Calculated properties

formula & space group & system & theory & remark & result \\
\hline
WMoSe$_3$S & - & two-dimensional (2D) nanosheet & HSE06 & - & computed smallest direct gap 2.055 eV \\
Se (selenium) & Pm$\bar{3}$m & at a pressure of 1 GPa & MACE-MPA-0 (machine-learned potential) & doubtful: the reference from which the result counts may be unsound & enthalpy relative to the C2/m structure 0.000 meV/atom \\
Al$_8$P$_3$As$_5$ & R3m & - & PET-MAD-S 1.6+D3(BJ) (machine-learned potential) & - & formation energy -0.64 eV/atom \\
PdPtNi$_2$ & P2/m & - & SevenNet-0 (machine-learned potential) & - & shear modulus (Hill average) 62.43 GPa; Young's modulus (Hill average) 169.6 GPa; Poisson's ratio (Hill average) 0.358; longitudinal speed of sound in a polycrystal 4.685 km/s; transverse speed of sound in a polycrystal 2.201 km/s; elastic Debye temperature 309.8 K \\
Ga2Al3P3As2 & Cm & -4.5% biaxial strain in the (100) plane, other dimensions held & PBE+D3 & - & computed smallest direct gap 1.577 eV \\
Mg$_4$HgO$_5$ & Immm & - & LDA & - & mean electron effective mass 0.34 m_e \\
Cu$_2$CdZnO$_4$ & Pm & - & r²SCAN & - & mean distance from the Cu site to its 4 nearest neighbours 1.979 Å \\
Cr$_2$ZrO$_5$ & Cmcm & - & PBE+U & - & computed gap between filled and empty bands at the mesh's k-points, which can be wider than the band gap (0 if under 0.1 eV) 2.01 eV \\
AgBiO$_2$ & R$\bar{3}$m & +1.5% isotropic strain within the (0001) plane & PBE+D3(BJ) & - & lowest optical phonon at the zone centre (negative if imaginary) 35.30 cm⁻¹; mean electronic relative permittivity 6.444; long-wavelength refractive index (mean over directions) 2.538; birefringence (extraordinary less ordinary index) -0.292 \\
Co2AlPb2 & P-3m1 & +2% biaxial strain in the (0001) plane, other dimensions held & MACE-MPA-0 (machine-learned potential) & doubtful: it relaxed to a cell whose proportions differ from the given one's by over 8% & energy relative to the unstrained cell 7.635 meV/atom; mean in-plane stress, positive in tension 2.834 GPa \\
HfZrO$_3$Te & Pmm2 & - & PBEsol & - & volume 17.8 Å³/atom \\
half-Heusler MgNiBi & - & at a pressure of 1 GPa & PBEsol & - & density of states within about 0.2 eV of the Fermi level 0.472 states/eV per atom; mean Fermi velocity 6.912 10⁵ m/s \\
Cu$_2$CoMnO$_4$ & I$\bar{4}$m2 & - & PET-OMat-S (machine-learned potential) & doubtful: it relaxed to a cell whose proportions differ from the given one's by over 8%; without LO-TO splitting & highest zone-center phonon frequency 521 cm-1 \\
Sn$_2$Ge$_3$Te$_5$ & C2/m & - & MACE-MPA-0 (machine-learned potential) & - & lowest optical phonon at the zone centre (negative if imaginary) -53.58 cm⁻¹ \\
ZrVF6 & Fm-3m & - & PBE & - & bulk modulus 79 GPa \\
InB$_2$N$_3$ & P3m1 & - & r²SCAN & doubtful: it includes the strain energy of another functional's geometry & formation energy -0.15 eV/atom \\